DFT results

trigonal MgZn₃O₄ (11-20) surface [#156], 6.5 Å thick / DFT (PBEsol) / ionisation energy 5.9 eV
Sb4S3Se3 [Pm], sheet, 2 layers / PBE+D3(BJ) / electron affinity 4.1 eV